Computed values

ferroelectric orthorhombic HfO2
functional: DFT-r2SCAN
remark: doubtful: it includes the strain energy of another functional's geometry
energy relative to the P21/c structure: 20.84 meV/atom